Simulation summary

compound & space group & system & theory & remark & result \\
\hline
lutetium nickelate perovskite & P2₁/c, #14 & - & r2SCAN+U & - & net spin moment 0.20 μB/atom \\
Nb₃P & I4̄, #82 & (3 1 0) facet & DFT (r2SCAN) & - & surface energy σ 2.29 J/m² \\
SnInAgS₄ & Imma, #74 & (1 0 3) facet & DFT (r2SCAN) & - & surface energy σ 0.44 J/m² \\
MgMnTe2 & R-3m & - & r2SCAN+DMFT at 600 K with no U on the anions, paramagnetic, at long wavelengths & - & DMFT refractive index n in the long-wavelength limit 2.74 \\
scheelite-type yttrium orthoarsenate & I4₁/a, #88 & temperature: 300, grain: 20, mass of: Y, mass: 175.0 & Boltzmann equation in r2SCAN, with Y's mass set to 175 & - & direction-averaged κL (20 nm grains, 300 K, r²SCAN phonon BTE, one element's mass changed) 3.38 W/m·K \\
VS₂ (vanadium(IV) sulfide) & P6̄m2, #187 & - & r2SCAN+rVV10 & - & computed band gap 0.06 eV \\
Au₂PdY & P4/mmm, #123 & (0 0 1) facet & DFT (r2SCAN) & perhaps lowered by a distortion & surface energy σ 1.04 J/m² \\
Al2CTe & I-42d & - & HSE06+D3 & - & net spin moment 0.00 μB/atom \\